Computed values

We ran PBE on reidite (zirconium silicate) ((001) plane strained biaxially by +1%) and found that its energy relative to the unstrained cell is 2.641 meV/atom and its mean in-plane stress, positive in tension is 4.447 GPa. We ran GFN1-xTB (tight binding) on Ga4PAs2Sb (Amm2) (-2% uniaxial deformation along [010]) and found that its energy relative to the unstrained cell is 2.601 meV/atom and its uniaxial stress, positive in tension is -1.703 GPa. We ran PET-OMAD-S (machine-learned potential) on LuTa3O9 (P21/m) (-2.25% biaxial strain in the (100) plane) and found that its energy relative to the unstrained cell is 10.19 meV/atom and its mean in-plane stress, positive in tension is -6.094 GPa. When SnSi6Ge7 (C2) (+1% biaxial strain in the (100) plane, other dimensions held) is calculated with PBE (remark: doubtful: it includes the strain energy of another functional's geometry), the energy relative to the unstrained cell is -5.209 meV/atom.